Calculated properties

## FeC$_{3}$O$_{3}$S (P-1, #2)
DFT-r2SCAN results
net magnetic moment μ: 0.00 μB/atom

## Sr$_{3}$MgSi$_{8}$ (R32, #155)
DFT-r2SCAN results
net magnetic moment μ: 0.00 μB/atom

## Zr$_{5}$CoIn$_{3}$ (P6$_{3}$/mcm, #193)
DFT-r2SCAN results
remark: the magnetic order is undecided
net magnetic moment μ: 0.12 μB/atom

## Ag$_{2}$GaBS$_{4}$ (I-4, #82)
r²SCAN0 results
net magnetic moment μ: 0.00 μB/atom